Calculated properties

Calculations on hexagonal Ag₂Sn₃Sr (#191) with r²SCAN yield a volume of 26.4 Å³/atom.
Calculations on cubic Be₃Se₄Zn (#215) with PBEsol yield a volume of 18.3 Å³/atom.
Calculations on tetragonal As₂Ga₂InP (#119) with HSE06 yield a volume of 23.8 Å³/atom.
Calculations on hexagonal NSn (#189) with r2SCAN+rVV10 yield a volume of 14.2 Å³/atom.
Calculations on hexagonal Ga₃Mg₃Pd₂Pt (#189) with AM05 (remark: doubtful: it relaxed to a cell whose proportions differ from the given one's by over 8%) yield a volume of 16.2 Å³/atom.
With vdW-DF3-opt2, we obtain for orthorhombic ordered Ba₀.₅Sr₀.₅LaAu₄ (#71) a volume of 25.3 Å³/atom.
With PBEsol, we obtain for rhombohedral ordered Sn₀.₂Ge₀.₈ (#160) (under an applied pressure of 3 GPa) a volume of 24.0 Å³/atom.
Calculations on YIn5Bi2O14 (C2/m) with SevenNet-0 (machine-learned potential) yield a volume of 13.5 Å³/atom.
Calculations on rhombohedral ordered In₀.₅Al₀.₅P₀.₇₅Sb₀.₂₅ (#160) (+2% (112̄0) biaxial strain) with PBEsol yield a volume of 25.6 Å³/atom.
With revTPSS, we obtain for tetragonal MgRuY₂ (#123) a volume of 23.7 Å³/atom.
Calculations on TaCuCo4 (F-43m) with HSE06 yield a volume of 12.6 Å³/atom.
Calculations on monoclinic InLu₂O₆Sn₃ (#12) (-2% (010) biaxial strain) with HSEsol+SOC yield a volume of 15.6 Å³/atom.
Calculations on orthorhombic Ag₂AlCa₂ (#71) with r²SCAN yield a volume of 23.9 Å³/atom.
Calculations on hexagonal AgAu₃ (#187) with r2SCAN+rVV10 yield a volume of 17.3 Å³/atom.
Calculations on ScFeO3 (Amm2) with r²SCAN (remark: not the ground state) yield a volume of 12.9 Å³/atom.
With LDA, we obtain for tetragonal ordered SrS₀.₅Se₀.₅ (#123) a volume of 27.4 Å³/atom.